Computed values

According to DFT-r2SCAN, rhombohedral Pt$_3$Ge$_4$ (space group R$\bar{3}$m) has a shortest Pt–Ge distance of 2.49 angstrom.